According to a mean-field microkinetic model on optB88-vdW//rev-vdW-DF2 (worse than guessing on published processes), thermal ALD of RhAl on Al/Rh-terminated RhAl(110) from Rh(Me-amd)(CO)2, then Al(C2H5)3 (doses: 10 Pa for 2 s then 100 Pa for 10 s, with 5 s purges, Me-amd: N,N'-dimethylacetamidinate) (remark: this model missed its lab check; growth from the precursor alone may be false; the precursor already loosens a ligand as it lands; the model has no sink for the precursor's carbon, so any that stays limits growth; unlimited, CVD-like growth from an endless supply of gas, off the film's composition, with solid Al2O3 favoured) has a net areal density of Al atoms added per cycle at 100 °C of 0.00 atoms/nm² and a net areal density of Rh atoms added per cycle at 100 °C of 2.6 atoms/nm².

At the level of a mean-field microkinetic model on rev-vdW-DF2 (worse than guessing on published processes), thermal ALD of NiAl on Al-terminated NiAl(100) from Ni(dmap)2, then Al(CH3)3 (doses: 10 Pa for 2 s then 100 Pa for 10 s, with 5 s purges, dmap: 1-dimethylamino-2-propoxide) (remark: this model missed its lab check; growth from the precursor alone may be false; the precursor already loosens a ligand as it lands; the model has no sink for the precursor's carbon, so any that stays limits growth; saturation is unsure, as dense layers rebuild the surface; no growth of NiAl, with solid C favoured; that may be false, as this functional puts deposition too far uphill; not yet steady; a gap in growth may be false, as a full layer can jam in the model) shows a net areal density of Al atoms added per cycle at 300 °C of 0.036 atoms/nm² and a net areal density of Ni atoms added per cycle at 300 °C of 0.00 atoms/nm².

According to a mean-field microkinetic model on optB88-vdW//rev-vdW-DF2 (worse than guessing on published processes), thermal ALD of RuAl on Al/Ru-terminated RuAl(110) from Ru(acac)2(CO)2, then Al(C2H5)3 (doses: 10 Pa for 2 s then 100 Pa for 10 s, with 5 s purges, acac: acetylacetonate) (remark: this model missed its lab check; the model has no sink for the precursor's carbon, so any that stays limits growth; no growth of RuAl, with solid Al2O3 favoured; that may be false, as this functional puts deposition too far uphill; not yet steady) has a net areal density of Al atoms added per cycle at 100 °C of 0.010 atoms/nm² and a net areal density of Ru atoms added per cycle at 100 °C of 0.00 atoms/nm².

According to a mean-field microkinetic model on RPBE//rev-vdW-DF2 (worse than guessing on published processes), thermal ALD of CuAl2 on Al/Cu-terminated θ-CuAl2(101) from [Cu(Me-amd)]2, then AlH3(N(CH3)3) (doses: 10 Pa for 2 s then 100 Pa for 10 s, with 5 s purges, Me-amd: N,N'-dimethylacetamidinate) (remark: this model missed its lab check; growth from the precursor alone may be false; the precursor already loosens a ligand as it lands; the model has no sink for the precursor's carbon, so any that stays limits growth; saturation is unsure, as dense layers rebuild the surface; growth; the co-reactant alone keeps depositing its own metal) has a net areal density of Al atoms added per cycle at 100 °C of 16 atoms/nm² and a net areal density of Cu atoms added per cycle at 100 °C of 7.1 atoms/nm².

At the level of a mean-field microkinetic model on optB88-vdW//rev-vdW-DF2 (worse than guessing on published processes), thermal atomic layer deposition of Al₃Ti from Ti(CH₃)Cl₃ followed by Al(CH₃)₃ on the Al-terminated Al₃Ti(110) surface (doses: 10 Pa for 2 s then 100 Pa for 10 s, with 5 s purges) (remark: this model missed its lab check; growth from the precursor alone may be false; the model has no sink for the precursor's carbon, so any that stays limits growth; saturation is unsure, as dense layers rebuild the surface; no growth of Al3Ti, with solid TiC favoured; that may be false, as this functional puts deposition too far uphill; not yet steady) shows a net areal density of Al atoms added per cycle at 200 °C of 0.00 atoms/nm² and a net areal density of Ti atoms added per cycle at 200 °C of 0.00 atoms/nm².

According to a mean-field microkinetic model on rev-vdW-DF2 (worse than guessing on published processes), thermal ALD of ZrAl3 on Al-terminated D023-ZrAl3(110) from Zr(N(CH3)2)3Cp, then AlCl3, then H2 (doses: 10 Pa for 2 s then 100 Pa for 10 s then 100 Pa for 10 s, with 5 s purges) (remark: this model missed its lab check; the model has no sink for the precursor's carbon, so any that stays limits growth; no growth of ZrAl3, with solid ZrC favoured; that may be false, as this functional puts deposition too far uphill) has a net areal density of Al atoms added per cycle at 100 °C of -0.0052 atoms/nm², a net areal density of Zr atoms added per cycle at 100 °C of 0.00 atoms/nm², a net areal density of Al atoms added per cycle at 200 °C of 0.00 atoms/nm² and a net areal density of Zr atoms added per cycle at 200 °C of 0.00 atoms/nm².

According to a mean-field microkinetic model on optB88-vdW//rev-vdW-DF2 (worse than guessing on published processes), thermal ALD of Ni2Al3 on Al-terminated Ni2Al3(10-11) from Ni(acac)2, then AlH3(N(CH3)3) (doses: 10 Pa for 2 s then 100 Pa for 10 s, with 5 s purges, acac: acetylacetonate) (remark: this model missed its lab check; the precursor already loosens a ligand as it lands; the model has no sink for the precursor's carbon, so any that stays limits growth; saturation is unsure, as dense layers rebuild the surface; the cycles deposit an excess of the co-reactant's metal, off the film's composition, with solid Al2O3 favoured; the co-reactant alone keeps depositing its own metal) has a net areal density of Al atoms added per cycle at 100 °C of 2000 atoms/nm² and a net areal density of Ni atoms added per cycle at 100 °C of 0.78 atoms/nm².

At the level of a mean-field microkinetic model on r2SCAN+rVV10//rev-vdW-DF2 (worse than guessing on published processes), three-step thermal ALD of CoAl with Co₂(CO)₈, Al(CH₃)₂Cl and H₂ pulses, in that order, on CoAl(110) with mixed Al–Co termination (doses: 10 Pa for 2 s then 100 Pa for 10 s then 100 Pa for 10 s, with 5 s purges) (remark: this model missed its lab check; growth from the precursor alone may be false; the model has no sink for the precursor's carbon, so any that stays limits growth; the slab's lower magnetic state isn't used; unlimited, CVD-like growth from an endless supply of gas, off the film's composition, with solid C favoured) shows a net areal density of Al atoms added per cycle at 400 °C of 58 atoms/nm².

At the level of a mean-field microkinetic model on RPBE//rev-vdW-DF2 (worse than guessing on published processes), thermal ALD of CuAl on Al/Cu-terminated η2-CuAl(001) (axes b < c < a) from Cu(acac)2, then AlH(CH3)2 (doses: 10 Pa for 2 s then 100 Pa for 10 s, with 5 s purges, acac: acetylacetonate) (remark: this model missed its lab check; growth from the precursor alone may be false; the precursor already loosens a ligand as it lands; the model has no sink for the precursor's carbon, so any that stays limits growth; saturation is unsure, as dense layers rebuild the surface; the cycles deposit an excess of the co-reactant's metal, off the film's composition, with solid Al2O3 favoured; the co-reactant alone keeps depositing its own metal) shows a net areal density of Al atoms added per cycle at 400 °C of 210000 atoms/nm² and a net areal density of Cu atoms added per cycle at 400 °C of 0.46 atoms/nm².